Computed values

crystal  symmetry  case  functional  result
4H-carborundum  -  carbon vacancy defect complexed with a scandium-on-silicon substitution, 4H polytype, charge -2, spin 1/2, on the hexagonal site of C and the quasi-cubic site of Si, about Cs symmetry, nucleus: Si with 3 C at 1.91 to 1.92 Å, 2.67 Å from the atom with the most spin  HSE06  spin-up minus spin-down electron count in the atom's Voronoi cell 0.021 electrons; l = 0 projected spin population in the atom's PAW sphere -0.003 electrons; net p-electron spin within the atom's projector augmented-wave sphere -0.005 electrons; d-orbital spin population in the atom's PAW sphere 0.005 electrons
anatase titanium(IV) oxide  I4_1/amd  yttrium-on-titanium substitution complexed with an yttrium-on-titanium substitution, charge -1, spin 1/2, about C1 symmetry, nucleus: Y with 6 O at 2.10 to 2.28 Å, part of the defect, 4.64 Å from the atom with the most spin  r2SCAN on HSE06 geometries  spin-up minus spin-down electron count in the atom's Voronoi cell 0.000 electrons